compound; space group; theory; mean nearest-neighbour (NN) distance of silicon for a coordination number of 6 [Å]
HfSiO4; P2_1/c; DFT (PBE); 1.845